DFT results

Crystal, Symmetry, System, Theory, WF [eV]
IrSi2Y2(1 0 0) surface, P4/mbm, 6.4 Å slab, HSE06, 3.45
NiP2Y(1 0 0) surface, I-4m2, 7.5 Å slab, HSE06, 3.87